{"formula": "ordered Cs0.5K0.5H", "sg": "R3m", "xc": "RPA@r2SCAN", "formation energy [eV/atom]": -0.26}
{"formula": "CdAg5", "sg": "P4/mmm", "xc": "DFT (r2SCAN)", "density of states within about 0.2 eV of the Fermi energy [states/eV per atom]": 0.265, "directionally averaged bare plasma frequency [eV]": 8.706, "in-plane Drude plasma frequency [eV]": 8.752, "bare c-axis plasma frequency ωp,c [eV]": 8.613, "bulk resistivity × MFP, directional mean [10⁻¹⁶ Ω m²]": 9.055, "basal-plane ρλ [10⁻¹⁶ Ω m²]": 8.705}